Calculated properties

crystal & symmetry & method & net magnetic moment μ [μ_B/atom] \\
\hline
Zn29GeTe24S6 & C2 & HSEsol & 0.0 \\